Simulation summary

- K2YNb6Cl18 (space group R-3): r²SCAN electron density-of-states effective mass 15 m_e, conduction-band effective DOS at 300 K 1.5e+21 cm⁻³, CB1–CB2 separation within the CBM spin channel 0.00 eV, energy of the opposite-spin conduction band minimum above the CBM 0.05 eV, hole effective mass m$_{h}$* 38 m_e, hole DOS effective mass 11 m_e
- Ba$_{2}$PN$_{3}$ (space group P$\bar{1}$): r2SCAN shifted to the HSE06 gap n(589 nm) at 3° from the a axis 2.19, 589 nm refractive index for polarization 32° off the c-axis 2.32, 589 nm refractive index along an indicatrix axis inclined at 33° to b 2.43
- Tl$_{3}$Sc$_{2}$CrTe$_{6}$ (thallium scandium chromium telluride) (space group C2/m): r2SCAN+rVV10 magnetic moment 0.3 Bohr magnetons per atom
- intermetallic In$_{5}$Ga$_{2}$Sn$_{5}$ (space group C2/m): r²SCAN In 5s orbital occupancy per atom 1.3, In 5s-band center vs. E$_{F}$ (occupied states) -4.54 eV, In 5p orbital occupancy per atom 1.7, In 5p-band center vs. E$_{F}$ (occupied states) -4.02 eV, Ga 4s orbital occupancy per atom 1.4, Ga 4s-band center vs. E$_{F}$ (occupied states) -5.35 eV
- CrPd$_{4}$PtP (chromium palladium platinum phosphide) (space group P4/mmm): r²SCAN abs. cross section per particle volume (small sphere in water, 400–700 nm) 14 μm²/μm³, abs. cross section per particle volume (small sphere in water, 700–1350 nm) 4.8 μm²/μm³
- intermetallic Y$_{6}$CuBi$_{2}$ (space group P$\bar{6}$2m): r2SCAN+rVV10 N_4d(E$_{F}$) of Y in states/(eV·Y atom) 0.76, N_3d(E$_{F}$) of Cu in states/(eV·Cu atom) 0.14, N_6s(E$_{F}$) of Bi in states/(eV·Bi atom) 0.013, N_6p(E$_{F}$) of Bi in states/(eV·Bi atom) 0.096
- La$_{4}$PNSe$_{2}$ (space group P2/m): r2SCAN+rVV10 E$_{form}$ -2.0 eV/atom
- Sr3Fe2Ge3O12 (space group Ia-3d): r2SCAN+U O quadrupolar coupling magnitude 6.55 MHz, highest nuclear quadrupole resonance frequency of oxygen 1.93 MHz
- C18H14HgN4S2 (space group P-1): r2SCAN+rVV10 E$_{form}$ 0.1 eV/atom
- In$_{2}$S$_{5}$ (indium sulfide) (space group Cc): r2SCAN+rVV10 modulus of rigidity 13.8 GPa, Young modulus 36.1 GPa, Poisson ratio (ν) 0.30, density ρ 3.92 g/cc, bulk modulus 30.2 GPa, universal anisotropy index (5G_V/G$_{R}$ + K$_{V}$/K$_{R}$ − 6) 0.89
- Sc6HfZr2 (space group C2/m): r²SCAN D(E$_{F}$) with spin-orbit interaction 1.15 per eV per atom, cohesive energy with SOC 4.56 eV/atom
- Cu$_{2}$As$_{2}$Se$_{5}$ (space group C2/m): r2SCAN+rVV10 modulus of rigidity 16.0 GPa, Young modulus 41.2 GPa, Poisson ratio (ν) 0.29, density ρ 5.38 g/cc, bulk modulus 28.5 GPa, universal anisotropy index (5G_V/G$_{R}$ + K$_{V}$/K$_{R}$ − 6) 2.3
- MnRhGe (space group Ima2): r²SCAN ε$_{2}$^inter(0.5 eV) 30, ε$_{2}$^inter(0.75 eV) 30, ε$_{2}$^inter(1 eV) 32, ε$_{2}$^inter(1.25 eV) 31, ε$_{2}$^inter(1.5 eV) 25, ε$_{2}$^inter(2 eV) 18
- Sn$_{2}$SeS$_{3}$ (space group Pm): r2SCAN+rVV10 m$_{e}$* 0.52 m_e
- Ca$_{3}$RuO$_{6}$ (calcium ruthenium oxide) (space group P2$_{1}$/c): HSE06 maximum hole effective mass over all directions 13 m_e, hole DOS effective mass 5.1 m_e, effective DOS N$_{v}$ (T = 300 K) 2.8e+20 cm⁻³
- Mg$_{6}$SiO$_{8}$ (space group Fm$\bar{3}$m): HSE06 calculated E$_{g}$^dir 6.86 eV, calculated SOC-corrected band gap 6.84 eV
- intermetallic Sc$_{4}$Zr$_{5}$ (space group I4/mmm): r²SCAN abs. cross section per particle volume (small sphere in water, 400–700 nm) 18 μm²/μm³, abs. cross section per particle volume (small sphere in water, 700–1350 nm) 5.2 μm²/μm³
- MgAg2In (space group P63/mmc): r²SCAN mean interband ε″ (800–2500 nm) 13
- CsPd$_{2}$Cl$_{5}$ (cesium palladium chloride) (space group Pnma): r2SCAN+rVV10 hole effective mass along the b axis 5.5 m_e, m*$_{h}$,∥c 14 m_e, a-axis hole effective mass 37 m_e
- Cs$_{2}$SrHgF$_{6}$ (cesium strontium mercury fluoride) (space group Fm$\bar{3}$m): r²SCAN energy above the convex hull 25 meV/atom, E$_{coh}$ per atom 3.82 eV/atom, density ρ 5.44 g/cc, heat of formation with spin-orbit effects included -2.928 eV/atom
- K2Cu(SO4)2·6H2O (space group P21/c): HSE06 highest Cu on-site moment magnitude within atom-centered spheres 0.80 μB
- Li$_{6}$OCl$_{4}$ (space group R$\bar{3}$c): r²SCAN energy above the convex hull 48 meV/atom, E$_{coh}$ per atom 3.59 eV/atom, density ρ 1.99 g/cc
- WCoRuIr (space group Pmmm): r²SCAN mean interband ε″ (800–2500 nm) 61
- Li$_{3}$Ni(CO$_{3}$)(PO$_{4}$) (space group P2$_{1}$/m): HSE06 calculated electronic band gap 5.7 eV